| crystal | symmetry | theory | E_f [eV atom⁻¹] |
|---|---|---|---|
| WRh | #38 | DFT (PBEsol) | -0.1 |